First-principles data

At the r²SCAN level, a neutral Ag vacancy in orthorhombic Ca$_{6}$AgAu$_{2}$ (Immm) (site 2a at 0 0 0, Ag-rich) shows a defect formation enthalpy ΔH$_{f}$ of 0.78 eV. At the r²SCAN level, a neutral La vacancy in LaPrMgPb (F-43m) (La-rich) shows a defect formation enthalpy ΔH$_{f}$ of 1.21 eV. According to r²SCAN+rVV10, a neutral W vacancy in hexagonal W$_{3}$MoSe$_{8}$ (P$\bar{6}$m2) (site 2h at 1/3 2/3 0.25, W-rich) has a defect formation enthalpy ΔH$_{f}$ of 5.46 eV. According to r²SCAN+rVV10, a neutral Sr vacancy in orthorhombic Sr$_{3}$As$_{4}$ (Fdd2) (site 8a at 0 0 0, Sr-rich) has a defect formation enthalpy ΔH$_{f}$ of 4.82 eV. According to r²SCAN, a neutral N vacancy in cubic Zr$_{4}$Zn$_{2}$N (Fd$\bar{3}$m) (N-rich) has a defect formation enthalpy ΔH$_{f}$ of 4.62 eV. According to r²SCAN, a neutral In vacancy in IrIn2 (Fddd) (site 16g at 0.12 0.12 0.54, In-rich) has a defect formation enthalpy ΔH$_{f}$ of 1.55 eV. At the r²SCAN level, a neutral Si vacancy in Heusler Co$_{2}$FeSi (Si-rich) (remark: ends as Co on Si's site beside a vacancy of Co) shows a defect formation enthalpy ΔH$_{f}$ of 2.53 eV. At the r²SCAN+rVV10 level, a neutral Te vacancy in rhombohedral Bi$_{8}$Te$_{9}$ (R$\bar{3}$m) (site 6c at 0 0 0.06, Te-rich) shows a defect formation enthalpy ΔH$_{f}$ of 1.81 eV. According to r²SCAN, a neutral Ca vacancy in tetragonal CaPd$_{2}$Ge$_{2}$ (I4/mmm) (Ca-rich) has a defect formation enthalpy ΔH$_{f}$ of 3.49 eV. At the r²SCAN level, a neutral Zr vacancy in tetragonal Zr$_{4}$In$_{2}$N (I4$_{1}$/amd) (site 8e at 0 0.25 0.79, Zr-rich) shows a defect formation enthalpy ΔH$_{f}$ of 1.83 eV. According to r²SCAN, a neutral Sc vacancy in orthorhombic Sc$_{2}$RhB$_{6}$ (Pbam) (site 4g at 0.06 0.13 0, Sc-rich) has a defect formation enthalpy ΔH$_{f}$ of 4.05 eV. According to r²SCAN, a neutral Sb vacancy in skutterudite SrRu$_{4}$Sb$_{12}$ (Sb-rich) has a defect formation enthalpy ΔH$_{f}$ of 2.39 eV. According to r²SCAN, a neutral La vacancy in LaZn13 (Fm-3c) (La-rich) has a defect formation enthalpy ΔH$_{f}$ of 3.68 eV. According to r²SCAN, a neutral O vacancy in rhombohedral Sr$_{7}$Zr(BO$_{3}$)$_{6}$ (R$\bar{3}$) (site 18f at 0.05 0.87 0.16, O-rich) has a defect formation enthalpy ΔH$_{f}$ of 6.44 eV. According to r²SCAN+rVV10, a neutral As vacancy in cubic In$_{3}$AlAs$_{4}$ (P$\bar{4}$3m) (As-rich) has a defect formation enthalpy ΔH$_{f}$ of 3.08 eV. At the r²SCAN level, a neutral Ni vacancy in ε-NiIn (Ni-rich) shows a defect formation enthalpy ΔH$_{f}$ of 1.16 eV.